First-principles data

Calculations on MnFe<sub>3</sub> in P4/mmm with PBE yield a net moment of 1.84 μB/atom.